Calculated properties

AuPd2Zn3 in P4/mmm by r²SCAN -> unscreened Drude plasma frequency ħω_p 7.29 eV, smallest eigenvalue of the unscreened plasma frequency tensor 6.91 eV, plasmonic quality factor −ε_1/ε_2 at 633 nm 2.3, solar absorptivity of the opaque material 23 %, fraction of daylight transmitted by a 10-nm-thick film 49 %, spectral width of the hyperbolic regime 0.00 eV
Br4PbSr in C2/m by r2SCAN+rVV10 -> shortest Pb–Br distance 3.03 Å, shortest Sr–Br distance 3.04 Å
K3Ge(OH)S3·H2O in P-1 by r²SCAN -> principal component of the electric field gradient at the germanium site 5.38 ×10²¹ V/m², Ge quadrupolar asymmetry parameter η_Q 0.28, magnitude of C_Q(Ge) 25.5 MHz, Ge NQR frequency ν_NQR (highest line) 4.22 MHz
CuMg2WO6 in P21/c by r²SCAN -> K/G 1.84, longitudinal wave velocity 6.00 km s⁻¹, transverse sound velocity 3.37 km s⁻¹, average sound speed v_avg 3.75 km s⁻¹, Debye temperature T_D 509 K, minimum lattice thermal conductivity κ_min 1.5 W/mK
Ga2Ni2Si in P-3m1 by r²SCAN -> ħω_p 5.51 eV, RMS Fermi velocity 7.93 ×10⁵ m/s, product of resistivity and mean free path 13.4 ×10⁻¹⁶ Ω m², minimum unscreened plasma frequency 4.40 eV, largest principal plasma frequency 5.98 eV, ρλ along the most favorable axis 11.6 ×10⁻¹⁶ Ω m²
CoCrPt6 in P4/mmm by r²SCAN -> shortest Co–Pt distance 2.73 Å, first-neighbor distance r(Pt–Pt) 2.73 Å, shortest Cr–Pt distance 2.74 Å
Sr2SnGeTe4 in P2/m by r2SCAN+rVV10 -> hole effective mass at 2° from [101] 0.75 mₑ, effective hole mass parallel to b 0.83 mₑ, hole effective mass at 2° from [10−1] 1.8 mₑ
ordered VBr1.5Cl0.5 in C2/m by r2SCAN+U+rVV10 -> effective hole mass parallel to b 3.0 mₑ, hole band mass in a direction inclined at 4° to [001] 4.9 mₑ, hole effective mass m_h* at 4° from the (100) normal 45 mₑ